{"compound": "ZrNi6Zn6", "space_group": "Immm, No. 71", "method": "DFT-r2SCAN", "unscreened intraband plasma energy [eV]": 3.86, "smallest eigenvalue of the unscreened plasma frequency tensor [eV]": 2.68, "lowest volume plasmon energy Ep [eV]": 14.05, "plasmonic quality factor −ε1/ε2 at 633 nm": 0.62, "solar absorptivity of the opaque material [%]": 33, "daylight transmittance of a 10 nm film [%]": 25}
{"compound": "MgVI6", "space_group": "R-3m, No. 166", "method": "r2SCAN+U+rVV10", "V quadrupolar coupling magnitude [MHz]": 9.52, "maximum vanadium nuclear quadrupole resonance (NQR) frequency [MHz]": 2.04, "electric field gradient Vzz at I [×10²¹ V/m²]": 36.0, "EFG asymmetry parameter η at the I site": 0.50, "I quadrupolar coupling magnitude [MHz]": 599, "maximum iodine nuclear quadrupole resonance (NQR) frequency [MHz]": 172}
{"compound": "CaFe4As3", "space_group": "Pnma, No. 62", "method": "DFT-r2SCAN", "ρλ along the worst axis [×10⁻¹⁶ Ω m²]": 64.4}
{"compound": "ZrTi3Zn", "space_group": "P-1, No. 2", "method": "DFT-r2SCAN", "E_f [eV atom⁻¹]": -0.06}
{"compound": "Sr2ZnSn3", "space_group": "Cm, No. 8", "method": "DFT-r2SCAN", "plasma frequency ωp [eV]": 1.94, "root-mean-square Fermi velocity [×10⁵ m/s]": 4.04, "ρ0 × λ [×10⁻¹⁶ Ω m²]": 57.8, "lowest plasma frequency ωp [eV]": 1.41, "maximum plasma frequency [eV]": 2.21, "ρ0λ along the best axis [×10⁻¹⁶ Ω m²]": 45.4}
{"compound": "Hf2NiZn", "space_group": "P4/mmm, No. 123", "method": "DFT-r2SCAN", "reflectance (λ = 450 nm) [%]": 48, "reflectance (λ = 550 nm) [%]": 48, "reflectance (λ = 633 nm) [%]": 48, "reflectance (λ = 650 nm) [%]": 48}
{"compound": "CaZrSe3", "space_group": "Pnma", "method": "DFT-HSE06", "computed smallest direct gap [eV]": 0.86, "computed Eg (with SOC) [eV]": 0.82}
{"compound": "YScHf", "space_group": "Cmcm", "method": "DFT-r2SCAN", "minimum Hf–Hf interatomic distance [angstrom]": 2.87, "closest Sc–Hf contact distance [angstrom]": 3.14, "closest Y–Hf contact distance [angstrom]": 3.15}
{"compound": "CsHfS3", "space_group": "C2/c", "method": "r2SCAN+rVV10 shifted to the HSE06 gap", "refractive index extrapolated to infinite wavelength": 2.22, "high-frequency dielectric constant": 4.94, "589 nm refractive index": 2.36, "birefringence in the long-wavelength limit": 0.173, "birefringence Δn at 589 nm": 0.251, "direct optical absorption onset E_onset at 1 μm⁻¹ [eV]": 2.78}
{"compound": "CaCuIn4", "space_group": "Cmcm, No. 63", "method": "DFT-r2SCAN", "reflectance (λ = 450 nm) [%]": 71, "reflectance (λ = 550 nm) [%]": 72, "reflectance (λ = 633 nm) [%]": 74, "reflectance (λ = 650 nm) [%]": 74}
{"compound": "ScTi2GaN", "space_group": "P4/mmm", "method": "DFT-r2SCAN", "ε1 at 633 nm": 13, "optical dielectric constant (imaginary part, 633 nm)": 20}
{"compound": "Na2Co(PO4)F", "space_group": "P63/m", "method": "r2SCAN+U", "antiferromagnetic ordering temperature [K]": 9.6, "magnetic transition temperature from mean-field theory (MFT) [K]": 14, "ΘCW [K]": -14, "bandwidth of spin-wave excitations [meV]": 2.5, "maximum magnon propagation speed [km/s]": 1.4}
{"compound": "Zr5RuRh4", "space_group": "P4/mmm, No. 123", "method": "DFT-r2SCAN", "reflectance (λ = 450 nm) [%]": 39, "reflectance (λ = 550 nm) [%]": 40, "reflectance (λ = 633 nm) [%]": 48, "reflectance (λ = 650 nm) [%]": 49}
{"compound": "Zn3In2F8", "space_group": "C2/m, No. 12", "method": "r2SCAN + spin-orbit coupling", "spin-orbit-induced spin splitting in the valence band [meV]": 0.00, "valence-band spin-splitting coefficient α [eV Å]": 0.00, "spin splitting ΔCB [meV]": 0.00, "conduction-band spin-splitting coefficient α [eV Å]": 0.00}
{"compound": "Sn2VF8", "space_group": "C2/m, No. 12", "method": "r2SCAN+U+rVV10", "V magnetic moment [Bohr magnetons]": 0.77}
{"compound": "CaSn", "space_group": "Cmcm, No. 63", "method": "DFT-r2SCAN", "electric field gradient Vzz at Ca [×10²¹ V/m²]": -0.66, "EFG asymmetry parameter η at the Ca site": 0.22, "Ca quadrupolar coupling magnitude [MHz]": 0.653, "maximum calcium nuclear quadrupole resonance (NQR) frequency [MHz]": 0.139, "electric field gradient Vzz at Sn [×10²¹ V/m²]": -17.9, "EFG asymmetry parameter η at the Sn site": 0.42}